First-principles data

the gas-phase dissociation Zr(OMe)4(OH2)⁺ → Zr(OMe)4⁺ + H2O by ωB97M-V//ωB97X-D3(BJ) (remark: not checked against measurements) → ΔE of dissociation at 0 K 1.10 eV
gas-phase dissociation SnCl3(acac)⁺ → SnCl2(acac) + Cl⁺, acac: acetylacetonato by ωB97M-V//ωB97X-D3(BJ) (remark: not checked against measurements) → ΔE of dissociation at 0 K 7.55 eV